With r2SCAN+rVV10, we obtain for the reaction Bi (adatom) + As (top layer) → Bi (top layer) + As (adatom) (incorporation of an adatom) on clean GaAs(110) (1.35 nm² cell) an avg. Bi-substrate bond distance (adatom) of 3.10 Å and a mean Bi-host bond distance (Bi in the surface layer) of 2.73 Å.